Simulation summary

r²SCAN gives Rh2GaSn in P4/mmm a bulk modulus of 183 GPa.
r²SCAN gives the Sr-Cu-Al compound SrCu2Al3 in P6/mmm, hexagonal a bulk modulus of 83 GPa.
r²SCAN+rVV10 gives C14H28N2O12Zn in P-1, triclinic a bulk modulus of 22 GPa.
r²SCAN gives Pb5Al3F19 in I4cm a bulk modulus of 42 GPa.
r²SCAN gives Sr2Pd7ZnP3 (strontium palladium zinc phosphide) in I-4m2, tetragonal a bulk modulus of 120 GPa.
r²SCAN predicts that the Pd-Ga compound PdGa in P213, cubic has a bulk modulus of 148 GPa.
r²SCAN predicts that CaMgAu2Al2 in P-3m1 has a bulk modulus of 72 GPa.
r²SCAN predicts that Tm2Al3Si2 in C2/m has a bulk modulus of 97 GPa.